| crystal | space group | system | functional | remark | result |
|---|---|---|---|---|---|
| Ca2Rh3As | #166 | - | DFT (LDA) | - | cell volume per atom 17 Å^3/atom |
| V2Co3Ni | #65 | at a pressure of 5 GPa | DFT-PBEsol | without LO-TO splitting | highest Γ-point phonon frequency 322 cm-1 |